Simulation summary

We ran HSE06 on r2SCAN+rVV10 geometries on an M-phase (P21/c) Hf0.5Zr0.5O2 (101) film with 8 layers of metal ions and vacuum on both sides (Hf and Zr in alternate planes, bare) (remark: not checked against measurements; the k-mesh can miss a band edge) and found that its electron affinity (from the bulk band edge, mean of both faces) is 1.54 eV.
When a freestanding HfO2 membrane with (011) faces and 4 cation layers, derived from the polar oIII polymorph (Pca2_1) (polar axis c, with 1 × (F⁻ added on the positive face and O replaced by F on the negative face) per 37 Å² cell) is calculated with r2SCAN+rVV10 (remark: not checked against measurements; the k-mesh can miss a band edge), the electron affinity (from the bulk band edge, polarization's positive face) is 3.63 eV and the electron affinity (from the bulk band edge, polarization's negative face) is 1.74 eV.
We ran r2SCAN+rVV10 on a freestanding ZrO2 membrane with (110) faces and 8 cation layers, derived from the polar oIII polymorph (Pca2_1) (polar axis c, with 1 × (O replaced by 2 Cl) on each face per 37 Å² cell) (remark: not checked against measurements; the k-mesh can miss a band edge) and found that its electron affinity (from the bulk band edge, mean of both faces) is 4.39 eV.